DFT results

formula, symmetry, method, result
trigonal PtGeTe₂Br₂, P3m1, HSE06, theoretical smallest direct gap 1.17 eV
rhombohedral Sn₃Pb₂Te₅, R3̄m, HSE06, theoretical smallest direct gap 0.61 eV
KLa(CO3)2, Pmc21, PBE, volume 14.2 Å^3/atom
triclinic Mo₂K₃Br₃Cl₆, P1, r²SCAN+U+rVV10, volume 28.1 Å^3/atom